Simulation summary

InGaZnO4 (amorphous, quench rate = 3 K/ps), Zn atom (bonded to 4 O; 3.98 Å from the defect) at interstitial H (charge -1; as a hydroxyl; nearest metals Ga at 2.4 Å, Ga at 2.5 Å, Zn at 2.5 Å, Ga at 2.8 Å and In at 2.8 Å) by r2SCAN meta-GGA (remark: such values missed their lab check; a learned potential made the glass; the structure isn't a minimum in HSE06; metals trap two of the electrons, and in HSE06 such forms are almost never as stable as charge +1; includes a lasting rearrangement of the glass) => electric quadrupole interaction constant C_Q(⁶⁷Zn) -26.8 MHz, EFG asymmetry parameter η 0.80
the gas-phase reaction ZrCp2(OEt)2 → ZrCp2(OEt) + OEt by a collision-limit estimate on ωB97M(2)//PBE0-D3(BJ) (remark: not checked against measurements) => upper bound on log10(k∞/s⁻¹) at 200 °C -23.0, upper bound on log10(k∞/s⁻¹) at 300 °C -15.3, upper bound on log10(k∞/s⁻¹) at 400 °C -9.9
a free-standing (101) film of 6 cation layers cut from rutile (P42/mnm) TiO2, 2×1 cell, with 2 × (O added as a peroxide) on each face per 50 Å² cell by r2SCAN+rVV10 (remark: not checked against measurements) => out-of-plane distance between metal-ion layers 1 and 2, numbered from each free surface and averaged over the two 2.474 Å, out-of-plane distance between metal-ion layers 2 and 3, numbered from each free surface and averaged over the two 2.497 Å, out-of-plane distance between metal-ion layers 3 and 4, numbered from each free surface and averaged over the two 2.468 Å
ruthenium aluminide (RuAl) (Pm-3m), under uniaxial strain perpendicular to (111), in-plane lattice parameters fixed by r2SCAN meta-GGA (remark: run without spin, though a magnetic state lies lower at the highest stress) => minimum phonon frequency over q-points commensurate with a small supercell at a tensile strain of 12% (excluding acoustic modes at Γ, imaginary given as negative) 2.30 THz, minimum phonon frequency over q-points commensurate with a small supercell at a tensile strain of 15% (excluding acoustic modes at Γ, imaginary given as negative) 1.88 THz
gaseous CoCl2(OH), name: dichloro(hydroxo)cobalt by ωB97X-D3(BJ) => charge on the Co atom from Hirshfeld population analysis (HPA) 0.47 e, partial charge per Cl atom (Hirshfeld) -0.18 e, OH group charge (Hirshfeld) -0.11 e, Hirshfeld spin on Co 2.95, integrated spin density on each Cl atom (Hirshfeld partitioning) 0.32, Hirshfeld spin population on the hydroxo ligand 0.41
vanadium disilicide (VSi2) (P6222), interstitial B by DFT (PBEsol) (remark: not checked against measurements) => formation energy above that of the most favorable B site, at the V-rich extreme where the formation energy of a native defect falls to zero 0.94 eV, formation energy above that of the most favorable B site, at the Si-rich extreme where the formation energy of a native defect falls to zero 0.00 eV, formation energy above that of the most favorable B site, for chemical potentials at the middle of their allowed range 0.05 eV
SiHOC(CH3)(CHC(CH3)(O))(ads) → SiOC(CH3)(CHC(CH3)(O))(ads) + H(ads) on Ru(10-15) by harmonic transition-state theory on optB88-vdW//rev-vdW-DF2 (remark: the same calculation in rev-vdW-DF2 missed its lab check on barriers; a bond is so stretched that an adsorbate may be little more than its pieces) => log₁₀ of the forward rate constant kf (s⁻¹) at 200 °C 11.2, log₁₀ of the forward rate constant kf (s⁻¹) at 300 °C 11.5, log₁₀ of the forward rate constant kf (s⁻¹) at 400 °C 11.7
HfO2-on-silicon system with (001) substrate orientation, added P atom (bonded to 3 Si at 2.29 to 2.35 Å; 0.5 Å into the Si from the interface) at a Si dangling bond (backed by three Si) with P in place of the Si (charge 0; 0.5 Å into the Si from the interface) in a stack by r2SCAN ΔSCF on HSE06 geometries (remark: atoms' shifts narrowly missed their lab check; one small model of the interface) => P 2p3/2 core-level binding energy referenced to the Si VBM, calibrated against one measured line 128.50 eV